Simulation summary

With r2SCAN, we obtain for B2MgNi2 in I4/mmm a shear modulus G of 93.9 GPa, a modulus of elasticity of 243 GPa, a Poisson's ratio ν of 0.29, a density of 5.54 g/cc, a bulk modulus (K) of 194 GPa and a universal anisotropic index of 0.47.

Calculations on In2Pt2Y in P4/nmm with r2SCAN yield a real part of the dielectric constant at a wavelength of 633 nm of -6.1 and an imaginary part of the dielectric function at 633 nm of 13.

Calculations on Ca2In3Pt in P63/mmc with r2SCAN yield a volume-normalised absorption cross-section of a small spherical particle in water over 400–700 nm of 17 μm²/μm³ and a volume-normalised absorption cross-section of a small spherical particle in water over 700–1350 nm of 4.6 μm²/μm³.

With r2SCAN, we obtain for FK5O16Pr4Si4 in I-4 a single-crystal elastic constant C16 of -11.9 GPa.

Calculations on AuRh3Sn4Sr2 in P-4m2 with r2SCAN yield a volume-normalised absorption cross-section of a small spherical particle in water over 400–700 nm of 32 μm²/μm³ and a volume-normalised absorption cross-section of a small spherical particle in water over 700–1350 nm of 6.1 μm²/μm³.

With r2SCAN, we obtain for BrI2Li6N in I4/m a mean atomic volume of 19.8 Å³ per atom.

With r2SCAN, we obtain for W2Mo in I4/mmm an unscreened Drude plasma frequency ħω_p of 7.66 eV, a lowest-energy plasmon of 10.54 eV, a solar absorptivity of the opaque material of 37 %, a visible transmittance T_vis at a film thickness of 10 nm of 16 %, a bandwidth of hyperbolic dispersion of 0.00 eV and a mean ε2 over 800–2500 nm (interband only, no Drude term) of 20.

Calculations on Cu3GeZn in R-3m with r2SCAN yield a resistivity–mean free path product along the worst axis of 19.9 ×10⁻¹⁶ Ω m².

Calculations on Au8Pd2Sn in C2/m with r2SCAN yield a plasma frequency of 6.11 eV, an rms band velocity at the Fermi level of 8.57 ×10⁵ m/s, a ρ·λ of 11.7 ×10⁻¹⁶ Ω m², a lowest Drude plasma frequency of 5.85 eV, an ωp,max of 6.30 eV and a resistivity–mean free path product along the best axis of 11.2 ×10⁻¹⁶ Ω m².

With r2SCAN, we obtain for Cd2In2Li2PtRh in P-4m2 a density of states at the Fermi level of 0.33 per eV per atom.

Calculations on GePd4Sb3Sr2 in P-4m2 with r2SCAN yield a density of 7.66 g/cc.

Calculations on CaCo2Si in R-3m with r2SCAN yield an imaginary dielectric function ε2 (interband only) at 3 eV of 9.8 and an imaginary dielectric function ε2 (interband only) at 5 eV of 4.5.

Calculations on CoRhTe4 in P21/c with r2SCAN yield a Co–Te nearest-neighbor distance of 2.66 Å and a Rh–Te nearest-neighbor distance of 2.68 Å.

Calculations on Al2CO (aluminum monoxycarbide) in R-3m with r2SCAN yield a shear modulus G of 137 GPa, a modulus of elasticity of 335 GPa, a Poisson's ratio ν of 0.23, a density of 3.44 g/cc, a bulk modulus (K) of 204 GPa and a universal anisotropic index of 0.12. Measurements on Al2CO (wurtzite, P63mc) find a density of 3.09 g/cm³ (X-ray density).

With r2SCAN, we obtain for Pd8In2Ge in Immm a resistivity–mean free path product along the worst axis of 20.3 ×10⁻¹⁶ Ω m².

With r2SCAN, we obtain for Co6Ga5Ti in Cmmm a N_3d(EF) of Ti in states/(eV·Ti atom) of 0.28, a N_3d(EF) of Co in states/(eV·Co atom) of 0.35, a N_4s(EF) of Ga in states/(eV·Ga atom) of 0.017 and a N_4p(EF) of Ga in states/(eV·Ga atom) of 0.12.

Calculations on Fe9HfTi2 in R-3m with r2SCAN yield a N_5d(EF) of Hf in states/(eV·Hf atom) of 0.33, a N_3d(EF) of Ti in states/(eV·Ti atom) of 0.41 and a N_3d(EF) of Fe in states/(eV·Fe atom) of 0.26.

Calculations on AsCuGa2Se2 in I-4m2 with r2SCAN yield an incompressibility of 70 GPa.

With r2SCAN, we obtain for CaCuPdSi2 in I-4m2 a single-crystal elastic constant C11 of 180 GPa, a single-crystal elastic constant C12 of 51.4 GPa, a single-crystal elastic constant C13 of 85.0 GPa, a single-crystal elastic constant C33 of 185 GPa, a single-crystal elastic constant C44 of 58.8 GPa and a single-crystal elastic constant C66 of 38.4 GPa.

With r2SCAN, we obtain for AlFe8Hf2Nb in R3m a 3p orbital population per Al atom (occupied states) of 2.6 and a centre of gravity of the occupied Al 3p states with respect to the Fermi energy of -3.43 eV.

Calculations on Cs2Pa3OsO12 in R-3m with r2SCAN yield a mean atomic volume of 19.3 Å³ per atom.

With r2SCAN+U, we obtain for Ba2CoKO4 in I4/mmm a 2p orbital population per O atom (occupied states) of 5.2 and an O 2p-band center vs. VBM (occupied states) of -2.08 eV.

With r2SCAN, we obtain for CPSc4Se2 in P2/m a resistivity–mean free path product along the worst axis of 31.3 ×10⁻¹⁶ Ω m².

With r2SCAN, we obtain for CNTi2 in R-3m a density of states at the Fermi level of 0.33 per eV per atom.

Calculations on Na2Ag2NpTe4 in C2/m with r2SCAN+rVV10 yield a mean atomic volume of 28.5 Å³ per atom.

Calculations on Al4Ni2Sc3 in P-6 with r2SCAN yield a mean atomic volume of 16.6 Å³ per atom.

With r2SCAN, we obtain for Au2Dy5Sb in I4/mcm a plasma frequency of 2.27 eV, an rms band velocity at the Fermi level of 2.57 ×10⁵ m/s, a ρ·λ of 26.4 ×10⁻¹⁶ Ω m², a lowest Drude plasma frequency of 2.09 eV, an ωp,max of 2.59 eV and a resistivity–mean free path product along the best axis of 21.7 ×10⁻¹⁶ Ω m².

With r2SCAN, we obtain for GeNbPt2 in Pmma a Pt–Ge nearest-neighbor distance of 2.51 Å and a Nb–Ge nearest-neighbor distance of 2.73 Å.

Calculations on Ga31Mo6 in P-1 with r2SCAN yield a Mo–Ga nearest-neighbor distance of 2.51 Å and a nearest-neighbour spacing d(Ga–Ga) of 2.64 Å.

With r2SCAN+rVV10, we obtain for Se9V2 in C2/c a calculated Eg^dir of 0.93 eV.

With r2SCAN, we obtain for YMgRhIn3 in Pmma a heat of formation of -0.59 eV atom⁻¹.

With r2SCAN+rVV10, we obtain for CH2ClHgN5 in P21/c a 1s orbital population per H atom (occupied states) of 0.5, a H 1s-band center vs. VBM (occupied states) of -7.75 eV, a 3p orbital population per Cl atom (occupied states) of 5.7 and a Cl 3p-band center vs. VBM (occupied states) of -1.41 eV.